Calculated properties

formula & case & method & remark & base-10 logarithm of the ratio of the uptake rate on Mo(110) to that on bare HfO2 at 250 °C & base-10 logarithm of the ratio of the uptake rate on Mo(110) to that on bare HfO2 at 400 °C & base-10 logarithm of the ratio of the uptake rate on Mo(110) to that on bare HfO2 at 550 °C \\
\hline
bare Mo(110) compared with bare amorphous HfO2 & initial uptake of MoF6 with no inhibitor, precursor at 10 Pa & transition-state theory on r²SCAN+rVV10 (no better than guessing on published processes) & this method missed its lab check on sticking probabilities; first steps on ideal surfaces, not a film's selectivity; one patch of a glass that a learned potential made; this approach missed its lab check on selectivity; uptake on Mo(110) may be too high; uptake on bare HfO2 may be too high & 0.0 & 0.0 & 0.0 \\